Computed values

r2SCAN predicts that the N interstitial in orthorhombic ordered Hf₀.₅Zr₀.₅O₂ [Cmmm] (remark: the spin is unsure; a lower state may be missing) has a local moment on the N atom (charge +2, in its PAW sphere) of 0.48 μB, a local moment on the N atom (charge +1, in its PAW sphere) of 0.85 μB and a local moment on the N atom (charge 0, in its PAW sphere) of 0.47 μB.
r2SCAN predicts that a N atom occupying an O lattice site in ceria (CeO₂) [Fm3̄m] (remark: this charge state isn't settled) has a local moment on the N atom (charge +4, in its PAW sphere) of 0.37 μB and a local moment on the N atom (charge +2, in its PAW sphere) of 0.46 μB.